Formula  Symmetry  Theory  Heat of formation [eV per atom]
tetragonal Ag15Sn2P15N32  I-4  HSE06  -0.04
tetragonal copper niobium oxide (CuNbO4)  I4_1md  r2SCAN  -1.85
orthorhombic barium tungsten nitride (BaW4N6)  Pmm2  r²SCAN+rVV10  -0.81
hexagonal barium tungsten nitride (BaW6N9)  P-62m  r2SCAN  -0.66
La3Mo2N6  I4/mmm  r2SCAN  -1.26
orthorhombic Al4As2S3  Cmc2_1  r²SCAN+rVV10  -0.94
monoclinic iron vanadium nitride (FeV3N4)  Cm  r2SCAN  -0.94
orthorhombic manganese tantalum oxide (MnTa3O6)  Immm  r2SCAN  -2.58
KGaTe2  Fdd2  r²SCAN+rVV10  -0.79
rhombohedral intermetallic Pr2Ni15  R-3m  r2SCAN  -0.09
tetragonal Ba16Cu7Hf2Te7O48  P4/mmm  r²SCAN+U  -2.29
rhombohedral lanthanum iridium telluride (La2IrTe)  R-3m  r²SCAN+rVV10  -1.29
tetragonal Sm4Ni6Si6I  P-4m2  r2SCAN  -0.89
triclinic Ba8Sr8Ca7GdMo8O47N  P1  r2SCAN  -2.90
WReC  P63mc  r2SCAN  0.01
orthorhombic copper aluminum telluride (Cu3AlTe3)  Pnma  r2SCAN  -0.15
monoclinic lead bismuth telluride (Pb8Bi9Te9)  C2/m  rev-vdW-DF2  -0.22
Ni9SiB2  Pnma  r2SCAN  -0.25
orthorhombic zinc indium oxide (Zn29In2O32)  Amm2  r2SCAN  -1.57
tetragonal SrLaAlTiO6  P4bm  r2SCAN  -3.53
trigonal magnesium aluminum arsenide (Mg3Al2As4)  P-3m1  r²SCAN+rVV10  -0.52
monoclinic Cs2SiSe3  C2/m  PBEsol  -1.01
tetragonal Ti4Si3As5  P-42m  r2SCAN  -0.67
WMo3N6  P63/mcm  r2SCAN  -0.57
rhombohedral KTa(BO3)2  R-3  r2SCAN  -2.77
orthorhombic barium strontium copper oxide (BaSr3Cu12O16)  Immm  HSE06  -1.24
monoclinic zinc gallium sulfide (Zn2Ga2S5)  C2  r2SCAN  -0.89
Y2Si3O3N4  P-421m  r2SCAN  -2.34
rhombohedral SnGe3W4O16  R3  r2SCAN  -1.92
orthorhombic intermetallic RePt2  Immm  r2SCAN  -0.11
tetragonal Cu2BeSiTe4  I-4  HSEsol  -0.28
cubic indium aluminum antimonide (In3AlSb4)  P-43m  r²SCAN+rVV10  -0.20